Computed values

Crystal  Space group  Case  Theory  Result
α-Ga2O3  #167  Mn replacing Ga (Mn_Ga), defect charge +1, spin magnetic moment 3 μ_B  r²SCAN  on-site force constant of Mn along the softest direction 27.1 eV/Å²; middle eigenvalue of the on-site force-constant matrix of Mn 29.1 eV/Å²; maximum principal value of the onsite force-constant tensor Φ_ii of the manganese atom 29.1 eV/Å²
3C-SiC  F-43m  interstitial Mn, charge +2, 5 unpaired electrons  GGA-PBEsol  onsite force constant Φ_ii of the manganese atom along any direction 24.1 eV/Å²